Computed values

- Hf1 O6 Pb2 Ti1 (Fm-3m, #225): SCAN formation energy -2.71 eV/atom
- Al2 Mg1 O6 Si1 (P-3m1, #164), (0001) in-plane biaxial strain of -3%: PBEsol+D3(BJ) mean electron effective mass 0.47 m_e
- Cr4 Mg1 Ni1 O8 (F-43m, #216), (111) in-plane biaxial strain of +3.6%: rSCAN net magnetic moment 0.99 μB/atom
- As1 B4 P1 Sb2 (P-42m, #111): PBE+D3(BJ) (remark: doubtful: it includes the strain energy of another functional's geometry) formation energy 0.18 eV/atom